When C3 Ta2 Zr2 [R3̄m] (spin-orbit: if heavy) is calculated with the bands' velocities (r2SCAN, with PBEsol's spin-orbit correction), the plasma energy ħω_p calculated with r2SCAN, including any SOC shift is 3.71 eV. When B2 Hf1 Nb1 [Amm2] is calculated with the bands' velocities (r2SCAN, with PBEsol's spin-orbit correction), the plasma energy ħω_p calculated with r2SCAN, including any SOC shift is 4.86 eV. When Hf6CoAl2 [P-62m] is calculated with the bands' velocities (r2SCAN, with PBEsol's spin-orbit correction), the plasma energy ħω_p calculated with r2SCAN, including any SOC shift is 3.46 eV. We ran the bands' velocities (r2SCAN, with PBEsol's spin-orbit correction) on Au3 Ga4 Sr1 [P4/mmm] and found that its plasma energy ħω_p calculated with r2SCAN, including any SOC shift is 5.65 eV. When CsCl-type LiHg [Pm3̄m] is calculated with the bands' velocities (r2SCAN, with PBEsol's spin-orbit correction), the plasma energy ħω_p calculated with r2SCAN, including any SOC shift is 8.13 eV. When C3 Nb2 Ta2 [C2/m] is calculated with the bands' velocities (r2SCAN, with PBEsol's spin-orbit correction), the plasma energy ħω_p calculated with r2SCAN, including any SOC shift is 4.20 eV. We ran the bands' velocities (r2SCAN, with PBEsol's spin-orbit correction) on Be2 Ta3 [P4/mbm] and found that its plasma energy ħω_p calculated with r2SCAN, including any SOC shift is 4.58 eV. When Hf2AlSi [Amm2] is calculated with the bands' velocities (r2SCAN, with PBEsol's spin-orbit correction), the plasma energy ħω_p calculated with r2SCAN, including any SOC shift is 4.21 eV. When Ge5 Te6 [R3̄m] is calculated with the bands' velocities (r2SCAN, with PBEsol's spin-orbit correction), the plasma energy ħω_p calculated with r2SCAN, including any SOC shift is 2.81 eV. We ran the bands' velocities (r2SCAN, with PBEsol's spin-orbit correction) on Ba2 Pt3 [Cmce] and found that its plasma energy ħω_p calculated with r2SCAN, including any SOC shift is 2.19 eV. We ran the bands' velocities (r2SCAN, with PBEsol's spin-orbit correction) on Ta3B2 [P4/mbm] and found that its plasma energy ħω_p calculated with r2SCAN, including any SOC shift is 4.57 eV. We ran the bands' velocities (r2SCAN, with PBEsol's spin-orbit correction) on MnP-type PtGe [Pnma] (spin-orbit: if heavy) and found that its plasma energy ħω_p calculated with r2SCAN, including any SOC shift is 4.25 eV. We ran the bands' velocities (r2SCAN, with PBEsol's spin-orbit correction) on Ca1 Pt2 Y3 [Pmc2₁] and found that its plasma energy ħω_p calculated with r2SCAN, including any SOC shift is 1.73 eV. We ran the bands' velocities (r2SCAN, with PBEsol's spin-orbit correction) on omega-Hf and found that its plasma energy ħω_p calculated with r2SCAN, including any SOC shift is 3.24 eV. We ran the bands' velocities (r2SCAN, with PBEsol's spin-orbit correction) on B1 Hf2 N1 [Cmcm] and found that its plasma energy ħω_p calculated with r2SCAN, including any SOC shift is 4.17 eV. When Ag1 Hf4 Pd1 [P4/mmm] is calculated with the bands' velocities (r2SCAN, with PBEsol's spin-orbit correction), the plasma energy ħω_p calculated with r2SCAN, including any SOC shift is 3.57 eV.